crystal & case & theory & remark & result \\
\hline
amorphous HfO2 with 6.7 OH per nm² & reaction O-H* + Hf(MeCp)2Me(OMe) → O-Hf(MeCp)2(OMe)* + CH4 (Hf(MeCp)2Me(OMe) = methoxo(methyl)bis(methylcyclopentadienyl)hafnium) at a full inhibitor layer of (dimethylamino)trimethylsilane (bound by SiMe3(NMe2) + H* → SiC3H9* + C2H7N; 2.5 per nm²), less one molecule per cell,, 1.19 nm² cell, gas at 10 Pa & transition-state theory on optB88-vdW//r2SCAN+rVV10 & not checked against measurements; a spectator ligand has slipped on or left its metal; an unconfirmed saddle; one patch of a glass that a learned potential made; with estimated vibrations & Arrhenius activation energy E$_a$ with the adsorbed state as initial state, T = 250 °C 1.42 eV; base-10 logarithm of the unimolecular rate constant from the adsorbed state in s⁻¹ at 250 °C -3.2; log10 of the backward rate constant (s⁻¹) at 250 °C -4.2; log10 of the probability of reaction per gas-surface collision at 250 °C -9.4 \\
amorphous Si$_3$N$_4$ with surface densities of 4.3 NH$_2$ and 4.3 NH per nm² & reaction Ru(chd)(CO)3 → Ru(chd)(CO)2* + CO (Ru(chd)(CO)3 = tricarbonyl(1,3-cyclohexadiene)ruthenium) at a full inhibitor layer of acetic acid (bound by AcOH + NH2* → C2H3O2* + NH3; 4.3 per nm²), less one molecule per cell,, 10 Pa gas pressure, 1.16 nm² cell & transition-state theory on optB88-vdW//r2SCAN+rVV10 & not checked against measurements; an unconfirmed saddle; its edge-sharing tetrahedra may be unusually reactive; one patch of a glass that a learned potential made; the slab has a lower form; with estimated vibrations & Arrhenius activation energy E$_a$ with the adsorbed state as initial state, T = 250 °C 1.57 eV; base-10 logarithm of the unimolecular rate constant from the adsorbed state in s⁻¹ at 250 °C -1.3; log10 of the backward rate constant (s⁻¹) at 250 °C 8.2; log10 of the probability of reaction per gas-surface collision at 250 °C -11.1 \\
bare Cu(111) slab & reaction Ru(EtCp)2 → C14H17Ru* + H* (by C-H scission; Ru(EtCp)2 = bis(ethylcyclopentadienyl)ruthenium) at a full inhibitor layer of 1-hexyne (bound by BuCCH → C6H9* + ½ H2; 6.1 per nm²), less one molecule per cell,, 10 Pa gas pressure, 1.48 nm² cell & transition-state theory on optB88-vdW//r2SCAN+rVV10 & not checked against measurements; the inhibitors move aside, over an unknown barrier; with estimated vibrations & Arrhenius activation energy E$_a$ with the adsorbed state as initial state, T = 250 °C 2.55 eV; base-10 logarithm of the unimolecular rate constant from the adsorbed state in s⁻¹ at 250 °C -10.7; log10 of the backward rate constant (s⁻¹) at 250 °C 6.7; log10 of the probability of reaction per gas-surface collision at 250 °C -20.4 \\
bare Ru(0001) & reaction HfCl4 → HfCl3* + Cl* at a full inhibitor layer of thiophene (bound by thiophene → C4H4S*; 2.5 per nm²), 1.57 nm² cell, gas at 10 Pa & transition-state theory on rev-vdW-DF2//r2SCAN+rVV10 & not checked against measurements; an unconfirmed saddle; with estimated vibrations & Arrhenius activation energy E$_a$ with the adsorbed state as initial state, T = 250 °C 0.24 eV; base-10 logarithm of the unimolecular rate constant from the adsorbed state in s⁻¹ at 250 °C 10.8; log10 of the backward rate constant (s⁻¹) at 250 °C 10.7; lg(r$_f$ / s⁻¹) per site, reverse reaction excluded, T = 250 °C 4.1 \\
amorphous SiO2 with 4.1 OH per nm² & reaction OH* + OctPO3H2 → C8H18O3P* + H2O (OctPO3H2 = octylphosphonic acid), 2.90 nm² cell, gas at 10 Pa & transition-state theory on r2SCAN+rVV10 & this method missed its lab check on sticking probabilities; one patch of a glass that a learned potential made; the slab has a lower form; with estimated vibrations & Arrhenius activation energy E$_a$ with the adsorbed state as initial state, T = 250 °C 0.87 eV; log₁₀ of the Arrhenius prefactor for the surface reaction starting from the adsorbed state, in s⁻¹, at 250 °C 11.8; base-10 logarithm of the unimolecular rate constant from the adsorbed state in s⁻¹ at 250 °C 3.3; log10 of the backward rate constant (s⁻¹) at 250 °C 6.8; log10 of the probability of reaction per gas-surface collision at 250 °C -1.5 \\
clean (100) surface of TiN & reaction MoF6 → MoF6* (between the inhibitors) at a full inhibitor layer of butanethiol (bound by BuSH → C4H9S* + ½ H2; 5.6 per nm²), less one molecule per cell,, 10 Pa gas pressure, 1.78 nm² cell & transition-state theory on rev-vdW-DF2//r2SCAN+rVV10 & not checked against measurements; from a constrained structure, not a true saddle; the adsorbed precursor is ionized, so this holds only at about one per cell; the inhibitors move aside, over an unknown barrier; the reference layer relaxed to a lower form; the top may be a constrained point on the way into the layer; with estimated vibrations & Arrhenius activation energy E$_a$ with the adsorbed state as initial state, T = 400 °C 0.24 eV; base-10 logarithm of the unimolecular rate constant from the adsorbed state in s⁻¹ at 400 °C 10.4 \\
amorphous Al2O3 with 7.2 OH per nm² & reaction [C4H10O3P]* + Mo(CO)6 → [C4H10O3P]Mo(CO)5* + CO at a full inhibitor layer of butylphosphonic acid (bound by BuPO3H2 + OH* → PC4H10O3* + H2O; 5.4 per nm²), 1.11 nm² cell, gas at 10 Pa & transition-state theory on optB88-vdW//r2SCAN+rVV10 & not checked against measurements; a higher saddle may lie on the way; from a constrained structure, not a true saddle; one patch of a glass that a learned potential made; the constraint may raise the top; the reference layer relaxed to a lower form; the slab has a lower form; with estimated vibrations & Arrhenius activation energy E$_a$ with the adsorbed state as initial state, T = 250 °C 2.33 eV; base-10 logarithm of the unimolecular rate constant from the adsorbed state in s⁻¹ at 250 °C -10.2; log10 of the probability of reaction per gas-surface collision at 250 °C -21.5 \\
bare W(110) slab & reaction AlMe2(OiPr) → AlC4H10O* + CH3* (AlMe2(OiPr) = isopropoxodimethylaluminium) at a full inhibitor layer of (dimethylamino)trimethylsilane (bound by SiMe3(NMe2) → SiC5H14N* + ½ H2; 2.0 per nm²), less one molecule per cell,, 10 Pa gas pressure, 1.48 nm² cell & transition-state theory on optB88-vdW//r2SCAN+rVV10 & not checked against measurements; from a constrained structure, not a true saddle; with estimated vibrations & Arrhenius activation energy E$_a$ with the adsorbed state as initial state, T = 250 °C 0.23 eV; base-10 logarithm of the unimolecular rate constant from the adsorbed state in s⁻¹ at 250 °C 10.9; log10 of the backward rate constant (s⁻¹) at 250 °C 11.1; lg(r$_f$ / s⁻¹) per site, reverse reaction excluded, T = 250 °C 4.3 \\
bare C54-TiSi$_2$(001) slab & reaction MoO2Cl2 → MoO2Cl* + Cl* at a full inhibitor layer of aniline (bound by aniline → C6H6N* + H*; 4.5 per nm²), 10 Pa gas pressure, 1.57 nm² cell & transition-state theory on rev-vdW-DF2//r2SCAN+rVV10 & not checked against measurements; from a constrained structure, not a true saddle; the slab has a lower form; the top may be a constrained point on the way into the layer; with estimated vibrations & Arrhenius activation energy E$_a$ with the adsorbed state as initial state, T = 400 °C 0.97 eV; base-10 logarithm of the unimolecular rate constant from the adsorbed state in s⁻¹ at 400 °C 4.9; lg(r$_f$ / s⁻¹) per site, reverse reaction excluded, T = 400 °C -6.0 \\
hydroxylated monoclinic ZrO$_2$($\bar{1}$11) with 4.5 bridging OH nm⁻² & reaction O-H* + HfCl4 → O-HfCl3* + HCl at a full inhibitor layer of bis(dimethylamino)dimethylsilane (bound by SiMe2(NMe2)2 + H* → SiC4H12N* + C2H7N; 2.3 per nm²), 10 Pa gas pressure, 1.33 nm² cell & transition-state theory on r2SCAN+rVV10 & not checked against measurements; a higher saddle may lie on the way; from a constrained structure, not a true saddle; the reference layer relaxed to a lower form; the true top may be higher; with estimated vibrations & Arrhenius activation energy E$_a$ with the adsorbed state as initial state, T = 250 °C 2.57 eV; log₁₀ of the Arrhenius prefactor for the surface reaction starting from the adsorbed state, in s⁻¹, at 250 °C 12.3; base-10 logarithm of the unimolecular rate constant from the adsorbed state in s⁻¹ at 250 °C -12.4; log10 of the probability of reaction per gas-surface collision at 250 °C -26.5 \\
amorphous TiO$_2$ surface with an OH density of 4.1 nm⁻² & reaction Ru(tmm)(CO)3 → Ru(tmm)(CO)2* + CO (Ru(tmm)(CO)3 = tricarbonyl(trimethylenemethane)ruthenium) at a full inhibitor layer of acetylacetone (enol) (bound by Hacac + OH* → C5H7O2* + H2O; 2.0 per nm²), less one molecule per cell,, 10 Pa gas pressure, 1.46 nm² cell & transition-state theory on HSE06-D3(BJ)//r2SCAN+rVV10 & not checked against measurements; from a constrained structure, not a true saddle; one patch of a glass that a learned potential made; with estimated vibrations & Arrhenius activation energy E$_a$ with the adsorbed state as initial state, T = 250 °C 1.87 eV; base-10 logarithm of the unimolecular rate constant from the adsorbed state in s⁻¹ at 250 °C -5.3; log10 of the backward rate constant (s⁻¹) at 250 °C 5.3; log10 of the probability of reaction per gas-surface collision at 250 °C -15.5 \\
bare Mo(110) slab & reaction MoO2Cl2 → MoO2Cl* + Cl* at a full inhibitor layer of butylphosphonic acid (bound by BuPO3H2 → PC4H10O3* + ½ H2; 5.9 per nm²), less one molecule per cell,, 10 Pa gas pressure, 1.54 nm² cell & transition-state theory on rev-vdW-DF2//r2SCAN+rVV10 & not checked against measurements; from a constrained structure, not a true saddle; the adsorbed precursor is ionized, so this holds only at about one per cell; the reference layer relaxed to a lower form; the top may be a constrained point on the way into the layer; with estimated vibrations & Arrhenius activation energy E$_a$ with the adsorbed state as initial state, T = 400 °C 1.82 eV; base-10 logarithm of the unimolecular rate constant from the adsorbed state in s⁻¹ at 400 °C -1.8; lg(r$_f$ / s⁻¹) per site, reverse reaction excluded, T = 400 °C -8.0 \\